DFT results

According to r²SCAN+rVV10 with HSE06 band edges, As in an interstitial position (As<sub>i</sub>) in rhombohedral Bi<sub>3</sub>SbTe<sub>6</sub> in #166 (chemically ordered alloy, growth conditions giving the lowest formation energy, Δμ(As) = 0 eV with respect to elemental As) (remark: a lower state may be missing; not checked against measurements) has a charge-state +3 formation energy (E<sub>F</sub> at the VB maximum) of 0.69 eV, a charge-state +2 formation energy (E<sub>F</sub> at the VB maximum) of 1.28 eV, a charge-state +1 formation energy (E<sub>F</sub> at the VB maximum) of 1.49 eV, a charge-state 0 formation energy (E<sub>F</sub> at the VB maximum) of 1.98 eV, a charge-state -1 formation energy (E<sub>F</sub> at the VB maximum) of 2.37 eV and a charge-state -3 formation energy (E<sub>F</sub> at the VB maximum) of 4.32 eV.